{"compound": "AuNiBa6", "space_group": "P-31c", "method": "MACE-MPA-0 (machine-learned potential)", "lowest zone-center optical phonon frequency (negative if imaginary) [1/cm]": 25.64}
{"compound": "CrW2V5", "space_group": "I4/mmm", "method": "PBEsol", "lowest zone-center optical phonon frequency (negative if imaginary) [1/cm]": 140.3}
{"compound": "Ni3Co3Fe", "space_group": "R3m", "method": "PBEsol", "lowest zone-center optical phonon frequency (negative if imaginary) [1/cm]": 59.07}
{"compound": "Cu3Ir", "space_group": "R-3m", "method": "MACE-MPA-0 (machine-learned potential)", "lowest zone-center optical phonon frequency (negative if imaginary) [1/cm]": 65.34}